HSE06 predicts that a defect pair of Zn on the Al site and Ge on the Al site in w-aluminium nitride (charge -1, spin 1/2, about C1 symmetry, nucleus: Al with 4 N at 1.89 to 1.90 Å, 5.21 Å from the atom with the most spin) (remark: this charge is never the stable one; the isotropic part lacks core polarization) has a principal ²⁷Al hyperfine value (smallest in size) of 12.7 MHz, a principal ²⁷Al hyperfine value (middle in size) of 12.8 MHz and a principal ²⁷Al hyperfine value (largest in size) of 14.2 MHz.